First-principles data

Crystal & Space group & Method & Result \\
\hline
CsAlTe2 & I-4m2 & GGA-PBE & theoretical band gap Eg 1.02 eV \\
CsNa₃O₂ & R-3m, rhombohedral & rev-vdW-DF2 & formation energy -1.28 eV per atom \\